hexagonal InBiO2 [#194] by r2SCANh -> net magnetization 0.00 μ_B/atom
hexagonal Ir3PuB2 [#191] by r2SCAN meta-GGA -> net magnetization 0.00 μ_B/atom